Calculations on H2 adsorbed on amorphous Si3N4 with 4.3 NH2 and 4.3 NH per nm², carrying the product of N-H* + CoCp2 → N-Co(C5H5)* + CpH (1.16 nm² cell) with r2SCAN+rVV10 (remark: a bond of the adsorbed molecule is much longer than in the gas; includes a rearrangement of the surface; one patch of a glass that a learned potential made; the precursor's own reaction is doubtful; the reference surface relaxed to a lower form; the slab has a lower form) yield a change in the cell's dipole moment on adsorption (positive if its positive end points outward) of 0.23 e Å, a zero-point correction to the adsorption energy of 0.18 eV and a harmonic entropy of adsorption (250 °C, 1 bar) of -128 J/(mol K).

With r2SCAN+rVV10, we obtain for bis(ethylcyclopentadienyl)ruthenium adsorbed on TiN(111) slab with F adatoms filling all the positions that would continue the N sublattice (0.93 nm² cell) a change in the cell's dipole moment on adsorption (positive if its positive end points outward) of 0.02 e Å, a change in work function on adsorption of -0.04 eV and a zero-point correction to the adsorption energy of 0.00 eV.

Calculations on H2 adsorbed on amorphous WO3 with 4.1 OH per nm² (a model of tungsten's native oxide), carrying the product of MoO2(acac)2 → MoO2(acac)* + acac* (1.46 nm² cell) with r2SCAN+rVV10 (remark: one patch of a glass that a learned potential made; the precursor's own reaction is doubtful) yield a change in the cell's dipole moment on adsorption (positive if its positive end points outward) of -0.02 e Å, a zero-point correction to the adsorption energy of 0.05 eV and a harmonic entropy of adsorption (250 °C, 1 bar) of -70 J/(mol K).

Calculations on (1-ethyl-1,4-cyclohexadiene)(ethylbenzene)ruthenium adsorbed on amorphous SiO2 with 4.1 Si-CH3 per nm² (1.45 nm² cell) with r2SCAN+rVV10 (remark: one patch of a glass that a learned potential made; the slab may have a lower form) yield a change in the cell's dipole moment on adsorption (positive if its positive end points outward) of -0.24 e Å, a zero-point correction to the adsorption energy of 0.02 eV and a harmonic entropy of adsorption (250 °C, 1 bar) of -199 J/(mol K).

With r2SCAN+rVV10, we obtain for bis(tert-butylimido)bis(dimethylamido)molybdenum adsorbed on native-oxide model for ruthenium consisting of a disordered RuO2 layer on Ru(0001) with 3.8 OH per square nanometre (1.57 nm² cell) (remark: includes a change of the surface's moments; one patch of a glass that a learned potential made) a change in the cell's dipole moment on adsorption (positive if its positive end points outward) of 1.36 e Å, a change in work function on adsorption of -1.56 eV, a zero-point correction to the adsorption energy of 0.14 eV and a harmonic entropy of adsorption (250 °C, 1 bar) of -306 J/(mol K).

Calculations on tricarbonyl(2,3-dimethylbutadiene)ruthenium adsorbed on bare NiSi(010), in the setting Pnma, whose b is the shortest axis (1.13 nm² cell) with r2SCAN+rVV10 (remark: a lower, reacted state exists; includes a rearrangement of the surface; the slab has a lower form) yield a change in the cell's dipole moment on adsorption (positive if its positive end points outward) of 0.51 e Å, a change in work function on adsorption of -0.79 eV, a zero-point correction to the adsorption energy of 0.02 eV and a harmonic entropy of adsorption (250 °C, 1 bar) of -263 J/(mol K).